At the PET-OMat-S (machine-learned potential) level, Al10TiW in #149 shows a lowest optical phonon at the zone centre (negative if imaginary) of 135.3 cm⁻¹. At the MACE-MPA-0 (machine-learned potential) level, SnZrPbSrO6 in #82 shows a lowest optical phonon at the zone centre (negative if imaginary) of -85.15 cm⁻¹. At the WC level, rhombohedral germanium telluride (ε_biax = -1.5% in the (0001) plane) shows a lowest optical phonon at the zone centre (negative if imaginary) of 85.29 cm⁻¹. According to optB88-vdW, rock-salt LaAs in Fm-3m (+1.5% uniaxial strain along [110]) has a lowest optical phonon at the zone centre (negative if imaginary) of 122.8 cm⁻¹. At the LDA level, zinc silicon nitride in #156 (under an applied pressure of 6 GPa) shows a lowest optical phonon at the zone centre (negative if imaginary) of 165.7 cm⁻¹. According to LDA, Sn2LiAs2 in #166 has a lowest optical phonon at the zone centre (negative if imaginary) of 48.12 cm⁻¹. According to PBE+D3(BJ), MoWS2Se2 in #156 (ε_biax = -2.4% in the (0001) plane) has a lowest optical phonon at the zone centre (negative if imaginary) of 31.52 cm⁻¹, a mean electronic relative permittivity of 12.98 and a long-wavelength refractive index (mean over directions) of 3.603. At the GGA-PBE level, NbTaAg2O6 in #83 shows a lowest optical phonon at the zone centre (negative if imaginary) of -165.0 cm⁻¹. According to GGA-PBEsol, ZnMgSe2 in #160 has a lowest optical phonon at the zone centre (negative if imaginary) of 50.72 cm⁻¹ and a mean electronic relative permittivity of 6.037. At the MACE-MPA-0 (machine-learned potential) level, Al7GaZn4 in #160 shows a lowest optical phonon at the zone centre (negative if imaginary) of 32.42 cm⁻¹. According to GGA-PBEsol, TaRe2 in I4/mmm has a lowest optical phonon at the zone centre (negative if imaginary) of 121.6 cm⁻¹. According to PET-OMat-S (machine-learned potential), In7AlAs6Sb2 in Pm has a lowest optical phonon at the zone centre (negative if imaginary) of 28.55 cm⁻¹.